Calculated properties

Compound  Space group  Theory  Remark  Formation energy referenced to the Pm-3m phases of Sr3CaO4 and Sr3CaS4 [meV atom⁻¹]
CaO3SSr3  Pm-3m, cubic  MACE-MPA-0 (machine-learned potential)  doubtful: the cell and its end members may not have kept one structure  245.9